Simulation summary

rev-vdW-DF2 predicts that AlH₂(N(CH₃)₂) on NiAl(100), Al termination (remark: this method missed its lab check) has an adsorbate binding energy (negative = attractive) of -3.09 eV and a formation energy (reference phases: Al(s), CH₄(g), NH₃(g), H₂(g)) of -0.72 eV.